Simulation summary

Q: What does r2SCAN+rVV10 give for a 3-atom Ta cluster on Ir(111) (lowest form found, unreacted with the surface) (remark: this method missed its lab check)?
A: The E<sub>b</sub>/n relative to isolated adatoms (positive = attractive) is -0.34 eV, the detachment energy of one atom to an isolated adatom is -0.48 eV, the energy per atom relative to the bulk metal is 0.31 eV and the E<sub>b</sub> = (E<sub>slab</sub> + n E<sub>atom</sub> − E<sub>cluster</sub>/slab)/n is 7.99 eV.

Task: estimate the DFT (PBEsol) result for W2 cluster on Ta(110) (lowest-energy isomer identified, without surface reaction) (remark: the same calculation in r2SCAN+rVV10 missed its lab check).
Answer: E<sub>b</sub>/n relative to isolated adatoms (positive = attractive) 0.28 eV, detachment energy of one atom to an isolated adatom 0.57 eV, energy per atom relative to the bulk metal 1.62 eV and E<sub>b</sub> = (E<sub>slab</sub> + n E<sub>atom</sub> − E<sub>cluster</sub>/slab)/n 7.52 eV

Q: What does rev-vdW-DF2 give for the Mo_2 cluster on fluorinated α-Al<sub>2</sub>O<sub>3</sub>(0001) (15.3 bridging F/nm²) (lowest-energy isomer identified, without surface reaction) (remark: the same calculation in r2SCAN+rVV10 missed its lab check)?
A: The E<sub>b</sub>/n relative to isolated adatoms (positive = attractive) is 2.20 eV, the detachment energy of one atom to an isolated adatom is 4.41 eV, the energy per atom relative to the bulk metal is 4.41 eV and the E<sub>b</sub> = (E<sub>slab</sub> + n E<sub>atom</sub> − E<sub>cluster</sub>/slab)/n is 2.35 eV.

Task: estimate the DFT (PBEsol) result for Ti ad-cluster of 2 atoms on Si(111) with full H termination, one H to each top Si atom (lowest-energy structure found, surface reactions included) (remark: the same calculation in r2SCAN+rVV10 missed its lab check; it reacts with the surface, and a lower structure may well be missing).
Answer: E<sub>b</sub>/n relative to isolated adatoms (positive = attractive) 0.97 eV, energy per atom relative to the bulk metal 1.33 eV and E<sub>b</sub> = (E<sub>slab</sub> + n E<sub>atom</sub> − E<sub>cluster</sub>/slab)/n 4.49 eV

Task: estimate the DFT (PBEsol) result for Ru3 cluster on Cu(100) (lowest-energy isomer identified, without surface reaction) (remark: the same calculation in r2SCAN+rVV10 missed its lab check).
Answer: E<sub>b</sub>/n relative to isolated adatoms (positive = attractive) 1.00 eV, detachment energy of one atom to an isolated adatom 1.38 eV, energy per atom relative to the bulk metal 2.25 eV and E<sub>b</sub> = (E<sub>slab</sub> + n E<sub>atom</sub> − E<sub>cluster</sub>/slab)/n 5.52 eV

Q: What does r2SCAN+rVV10 give for Cu_6 cluster on α-cristobalite SiO<sub>2</sub>(101) with 4.9 single silanols per nm² (lowest-energy isomer identified, without surface reaction) (remark: this method missed its lab check)?
A: The E<sub>b</sub>/n relative to isolated adatoms (positive = attractive) is 1.72 eV, the energy per atom relative to the bulk metal is 1.74 eV, the E<sub>b</sub> = (E<sub>slab</sub> + n E<sub>atom</sub> − E<sub>cluster</sub>/slab)/n is 2.40 eV, the binding energy relative to separate adsorbed clusters of 4 and 2 atoms (positive if bound) is 2.29 eV and the binding energy relative to separate adsorbed clusters of 3 and 3 atoms (positive if bound) is 2.98 eV.

Task: estimate the RPBE result for a 2-atom Ir cluster on the bare RuAl(110) surface (lowest-energy isomer identified, without surface reaction) (remark: the same calculation in r2SCAN+rVV10 missed its lab check).
Answer: E<sub>b</sub>/n relative to isolated adatoms (positive = attractive) 0.40 eV, detachment energy of one atom to an isolated adatom 0.79 eV, energy per atom relative to the bulk metal 0.82 eV and E<sub>b</sub> = (E<sub>slab</sub> + n E<sub>atom</sub> − E<sub>cluster</sub>/slab)/n 5.71 eV

Task: estimate the DFT (PBEsol) result for Fe2 cluster adsorbed on monolayer WSe<sub>2</sub> (lowest-energy isomer identified, without surface reaction) (remark: the same calculation in r2SCAN+rVV10 missed its lab check; rests on an intact structure that is metastable against reacting with the surface; the flat form isn't level).
Answer: E<sub>b</sub>/n relative to isolated adatoms (positive = attractive) 0.26 eV, detachment energy of one atom to an isolated adatom 0.52 eV, energy per atom relative to the bulk metal 3.27 eV and E<sub>b</sub> = (E<sub>slab</sub> + n E<sub>atom</sub> − E<sub>cluster</sub>/slab)/n 2.39 eV

Task: estimate the RPBE result for a 4-atom Nb cluster on the bare TiN(100) surface (lowest-energy isomer identified, without surface reaction) (remark: the same calculation in r2SCAN+rVV10 missed its lab check; a much lower form may have been missed).
Answer: E<sub>b</sub>/n relative to isolated adatoms (positive = attractive) 2.03 eV, detachment energy of one atom to an isolated adatom 3.59 eV, energy per atom relative to the bulk metal 1.51 eV, E<sub>b</sub> = (E<sub>slab</sub> + n E<sub>atom</sub> − E<sub>cluster</sub>/slab)/n 4.87 eV and binding energy relative to separate adsorbed clusters of 2 and 2 atoms (positive if bound) 2.74 eV

Q: What does rev-vdW-DF2 give for a 3-atom W cluster on bare bixbyite In2O3(111) (lowest-energy structure found, surface reactions included) (remark: the same calculation in r2SCAN+rVV10 missed its lab check; may include a change of the surface itself; it reacts with the surface, and a lower structure may well be missing)?
A: The E<sub>b</sub>/n relative to isolated adatoms (positive = attractive) is -0.52 eV, the energy per atom relative to the bulk metal is 1.07 eV and the E<sub>b</sub> = (E<sub>slab</sub> + n E<sub>atom</sub> − E<sub>cluster</sub>/slab)/n is 7.66 eV.

Task: estimate the DFT (PBEsol) result for Sn2 cluster on Mo(110) (lowest-energy isomer identified, without surface reaction) (remark: the same calculation in r2SCAN+rVV10 missed its lab check).
Answer: E<sub>b</sub>/n relative to isolated adatoms (positive = attractive) 0.11 eV and detachment energy of one atom to an isolated adatom 0.21 eV

Task: estimate the r2SCAN+rVV10 result for a 5-atom Al cluster on W(110) (lowest form found, unreacted with the surface) (remark: this method missed its lab check).
Answer: E<sub>b</sub>/n relative to isolated adatoms (positive = attractive) 0.34 eV, detachment energy of one atom to an isolated adatom 0.38 eV, energy per atom relative to the bulk metal -0.88 eV, E<sub>b</sub> = (E<sub>slab</sub> + n E<sub>atom</sub> − E<sub>cluster</sub>/slab)/n 4.62 eV and binding energy relative to separate adsorbed clusters of 3 and 2 atoms (positive if bound) 0.58 eV

Q: What does DFT (PBEsol) give for In_2 on 2D hexagonal BN (monolayer) (lowest-energy isomer identified, without surface reaction) (remark: the same calculation in r2SCAN+rVV10 missed its lab check)?
A: The E<sub>b</sub>/n relative to isolated adatoms (positive = attractive) is 0.70 eV, the detachment energy of one atom to an isolated adatom is 1.39 eV and the E<sub>b</sub> = (E<sub>slab</sub> + n E<sub>atom</sub> − E<sub>cluster</sub>/slab)/n is 0.91 eV.

Task: estimate the RPBE result for a 2-atom Pt cluster on bare TaC(100) (lowest form found, unreacted with the surface) (remark: the same calculation in r2SCAN+rVV10 missed its lab check).
Answer: E<sub>b</sub>/n relative to isolated adatoms (positive = attractive) 0.25 eV, detachment energy of one atom to an isolated adatom 0.50 eV, energy per atom relative to the bulk metal 0.43 eV and E<sub>b</sub> = (E<sub>slab</sub> + n E<sub>atom</sub> − E<sub>cluster</sub>/slab)/n 4.40 eV

Q: What does r2SCAN+rVV10 give for a 3-atom Ni cluster on the bare NiAl(110) surface (lowest-energy isomer identified, without surface reaction) (remark: this method missed its lab check)?
A: The E<sub>b</sub>/n relative to isolated adatoms (positive = attractive) is 0.25 eV, the detachment energy of one atom to an isolated adatom is 0.52 eV, the energy per atom relative to the bulk metal is 0.95 eV and the E<sub>b</sub> = (E<sub>slab</sub> + n E<sub>atom</sub> − E<sub>cluster</sub>/slab)/n is 3.90 eV.

Q: What does r2SCAN+rVV10 give for a 4-atom Cu cluster on hydroxylated monoclinic HfO2(-111), with 2.3 terminal OH and 2.3 bridging OH per nm² (lowest form found, unreacted with the surface) (remark: this method missed its lab check)?
A: The E<sub>b</sub>/n relative to isolated adatoms (positive = attractive) is 1.34 eV, the detachment energy of one atom to an isolated adatom is 2.16 eV, the energy per atom relative to the bulk metal is 1.38 eV, the E<sub>b</sub> = (E<sub>slab</sub> + n E<sub>atom</sub> − E<sub>cluster</sub>/slab)/n is 2.76 eV and the binding energy relative to separate adsorbed clusters of 2 and 2 atoms (positive if bound) is 1.01 eV.

Task: estimate the RPBE result for a 3-atom Mo cluster on bare θ-TaN(0001), ending in Ta (lowest form found, unreacted with the surface) (remark: the same calculation in r2SCAN+rVV10 missed its lab check).
Answer: E<sub>b</sub>/n relative to isolated adatoms (positive = attractive) 0.31 eV, detachment energy of one atom to an isolated adatom 0.22 eV, energy per atom relative to the bulk metal 0.58 eV and E<sub>b</sub> = (E<sub>slab</sub> + n E<sub>atom</sub> − E<sub>cluster</sub>/slab)/n 5.07 eV

Task: estimate the DFT (PBEsol) result for a supported cluster of 4 nickel atoms on bare β-Mo<sub>2</sub>N(001) (lowest-energy isomer identified, without surface reaction) (remark: the same calculation in r2SCAN+rVV10 missed its lab check).
Answer: E<sub>b</sub>/n relative to isolated adatoms (positive = attractive) 0.13 eV, energy per atom relative to the bulk metal 0.46 eV, E<sub>b</sub> = (E<sub>slab</sub> + n E<sub>atom</sub> − E<sub>cluster</sub>/slab)/n 5.00 eV and binding energy relative to separate adsorbed clusters of 2 and 2 atoms (positive if bound) 1.08 eV

Task: estimate the RPBE result for a 5-atom Ru cluster on Ti(0001) (lowest form found, unreacted with the surface) (remark: the same calculation in r2SCAN+rVV10 missed its lab check; a larger cell may hold a lower, longer shape; the slab's magnetism may be an artefact).
Answer: E<sub>b</sub>/n relative to isolated adatoms (positive = attractive) -0.06 eV, detachment energy of one atom to an isolated adatom -0.11 eV, energy per atom relative to the bulk metal -0.33 eV, E<sub>b</sub> = (E<sub>slab</sub> + n E<sub>atom</sub> − E<sub>cluster</sub>/slab)/n 6.30 eV and binding energy relative to separate adsorbed clusters of 3 and 2 atoms (positive if bound) -0.01 eV

Task: estimate the DFT (PBEsol) result for a 2-atom Pt cluster on 4H-SiC(0001), with one H on each top Si atom (lowest form found, including any reaction with the surface) (remark: the same calculation in r2SCAN+rVV10 missed its lab check; it reacts with the surface, and a lower structure may well be missing).
Answer: E<sub>b</sub>/n relative to isolated adatoms (positive = attractive) 0.38 eV and energy per atom relative to the bulk metal 1.27 eV

Q: What does r2SCAN+rVV10 give for a 2-atom Sn cluster on the bare MgO(100) surface (lowest-energy isomer identified, without surface reaction) (remark: this method missed its lab check)?
A: The E<sub>b</sub>/n relative to isolated adatoms (positive = attractive) is 0.83 eV, the detachment energy of one atom to an isolated adatom is 1.65 eV and the E<sub>b</sub> = (E<sub>slab</sub> + n E<sub>atom</sub> − E<sub>cluster</sub>/slab)/n is 2.34 eV.

Task: estimate the RPBE result for a 3-atom Ag cluster on Ru(0001) (lowest form found, unreacted with the surface) (remark: the same calculation in r2SCAN+rVV10 missed its lab check).
Answer: E<sub>b</sub>/n relative to isolated adatoms (positive = attractive) 0.03 eV, detachment energy of one atom to an isolated adatom 0.06 eV, energy per atom relative to the bulk metal -0.16 eV and E<sub>b</sub> = (E<sub>slab</sub> + n E<sub>atom</sub> − E<sub>cluster</sub>/slab)/n 2.17 eV

Q: What does HSE06+D3(BJ)//r2SCAN+rVV10 give for Pt6 cluster adsorbed on monolayer WS<sub>2</sub> (lowest-energy isomer identified, without surface reaction) (remark: the same calculation in r2SCAN+rVV10 missed its lab check; the program warned about an electronic state)?
A: The E<sub>b</sub>/n relative to isolated adatoms (positive = attractive) is 1.06 eV, the E<sub>b</sub> = (E<sub>slab</sub> + n E<sub>atom</sub> − E<sub>cluster</sub>/slab)/n is 3.78 eV and the binding energy relative to separate adsorbed clusters of 4 and 2 atoms (positive if bound) is 2.16 eV.

Q: What does rev-vdW-DF2 give for Au6 on S-deficient monolayer MoS<sub>2</sub> (freestanding, one S vacancy per 16 top S sites) (lowest-energy isomer identified, without surface reaction) (remark: the same calculation in r2SCAN+rVV10 missed its lab check; each separated part has a vacancy of its own)?
A: The E<sub>b</sub>/n relative to isolated adatoms (positive = attractive) is -0.43 eV, the detachment energy of one atom to an isolated adatom is -0.75 eV, the binding energy relative to separate adsorbed clusters of 4 and 2 atoms (positive if bound) is -0.40 eV and the binding energy relative to separate adsorbed clusters of 3 and 3 atoms (positive if bound) is -0.34 eV.